Calculated properties

1. YAg₅Al₇ [#5], neutral Ag vacancy defect (next to 4 Ag and 6 Al), 26-atom cell, from the pure elements: LDA (remark: doubtful: it includes the strain energy of another functional's geometry) formation energy 1.0 eV
2. Zr₂PtPd [#31]: HSE06 density of states within about 0.4 eV of the Fermi level 0.531 states/eV per atom
3. ordered In₀.₆₂₅Ga₀.₃₇₅P₀.₅As₀.₅ [#8]: LAK (remark: doubtful: it includes the strain energy of another functional's geometry) energy of mixing from In2PAs and Ga2PAs in the Pmc21 structure 27.24 meV/atom
4. Ti4CoNi3Si4 [Pm]: PET-OMat-S (machine-learned potential) formation energy -0.8 eV/atom
5. Mg₃BN₃ (magnesium boron nitride) [#176]: r2SCAN hole mass (harmonic mean over directions) 1.889 m_e
6. SrCaO4 [C2/m], (010) surface, 9.5 Å film: r2SCAN electron affinity 1.2 eV
7. Mn (manganese) [#194]: PBEsol density of states within about 0.4 eV of the Fermi level 1.367 states/eV per atom
8. ordered Mg₀.₅Zn₀.₅S [#115], In atom occupying a Zn lattice site, 1 in 8: PBEsol net spin moment of the cell 0.926 μB, largest spin moment on one atom 0.212 μB
9. HfB [Cmcm], (001) surface, 8.0 Å film: optB86b-vdW work function 3.6 eV
10. BeCu₂SiTe₄ [#121], Sb atom occupying a Te lattice site, 1 in 16: PBEsol (remark: doubtful) substitution energy 0.6 eV
11. ordered Ga₀.₃₇₅Al₀.₆₂₅P₀.₂₅As₀.₇₅ [#160]: HSE06 theoretical widest gap near the Fermi level 1.834 eV, theoretical gap between filled and empty levels 1.834 eV
12. ordered Y₂Si₀.₅Ge₀.₅S (100) surface [#119], 14.1 Å film: HSE03 density of states within about 0.2 eV of the Fermi level 0.158 states/eV per atom